DFT results

single Cu adatom at an Mn-substituted B-type step of Cu(111), with every second edge atom replaced by Mn by transition-state theory on PBEsol (remark: the same calculation in r2SCAN+rVV10 missed its lab check on barriers; the added element's arrangement is assumed; only a scale, as the barrier is under 3 kT) → rate per path of hopping on the terrace (100 °C) 1.2e+11 s⁻¹, rate per path of hopping on the terrace (250 °C) 2.6e+11 s⁻¹, rate per path of hopping on the terrace (400 °C) 4.1e+11 s⁻¹
a single Rh adatom at a B step (with a triangular microfacet), with Ru in every second site of its edge, of Rh(111) by transition-state theory on RPBE with PBEsol's prefactor (remark: the same calculation in r2SCAN+rVV10 missed its lab check on barriers; the added element's arrangement is assumed) → rate per path of hopping on the terrace (25 °C) 3.2e+08 s⁻¹, rate per path of hopping on the terrace (100 °C) 1.9e+09 s⁻¹, rate per path of hopping on the terrace (250 °C) 1.5e+10 s⁻¹, rate per path of hopping on the terrace (400 °C) 4.6e+10 s⁻¹